Computed values

[a learned potential, quasi-harmonic to first order, on a structure that the potential relaxed and DFT didn't] Ca2RhPtP2 (calcium rhodium platinum phosphide) (space group Pmc21): MLIP-predicted CLTE at T = 300 K, averaged over the three axes = 10.1 ppm/°C, average Grüneisen parameter at 300 K from a machine-learning potential = 1.44, thermal pressure coefficient αK_T at 300 K (MLIP) = 2.82 MPa/K, MLIP-predicted coefficient of thermal expansion αa at 300 K = 20.5 ppm/°C, b-axis CTE at 300 K (ML potential) = 1.0 ppm/°C, linear thermal expansion coefficient αc at 300 K calculated with a machine learning interatomic potential = 8.7 ppm/°C
[DFT-r2SCAN] Ti5VCo4 (space group P4/mmm): magnetic moment = 0.13 μB/atom
[r2SCAN+rVV10] chalcopyrite copper aluminum sulfide, (211) facet: surface formation energy = 0.91 J m⁻²
[r2SCAN+rVV10] Tl6TeS2 (space group P31m): static dielectric constant ε0 = 28.6